DFT results

DFT-HSE06 gives the magnesium cadmium oxide MgCdO2 (R-3m) (remark: or more) a min[E_CB2(k) − E_CB1(k)] for k near the CBM (HSE06) of 3 eV. DFT-HSE06 gives delafossite CuInO2 (R-3m) (remark: or more) a min[E_CB2(k) − E_CB1(k)] for k near the CBM (HSE06) of 3 eV. DFT-HSE06 gives pyrite-type SnO2 (Pa-3) (remark: or more) a min[E_CB2(k) − E_CB1(k)] for k near the CBM (HSE06) of 3 eV and a min[E_CB2(k) − E_CB1(k)] for k near the CBM (HSE06, up to 5 eV) of 5.00 eV. DFT-HSE06 gives the silver cadmium chloride AgCd3Cl8 (C2/m) (remark: or more, without spin-orbit coupling) a min[E_CB2(k) − E_CB1(k)] for k near the CBM (HSE06) of 3 eV. DFT-HSE06 predicts that CaZn7O8 (P3m1) (remark: or more) has a min[E_CB2(k) − E_CB1(k)] for k near the CBM (HSE06) of 3 eV. DFT-HSE06 predicts that MgZn3O4 (Cm) (remark: or more) has a min[E_CB2(k) − E_CB1(k)] for k near the CBM (HSE06) of 3 eV. DFT-HSE06 predicts that spinel cadmium indate (Fd-3m) (remark: or more) has a min[E_CB2(k) − E_CB1(k)] for k near the CBM (HSE06) of 3 eV. DFT-HSE06 predicts that Sb2Se2S (R-3m) (carriers: electrons) has a min[E_CB2(k) − E_CB1(k)] for k near the CBM (HSE06) of 0.91 eV and a min[E_CB2(k) − E_CB1(k)] for k near the CBM (HSE06, up to 5 eV) of 0.91 eV.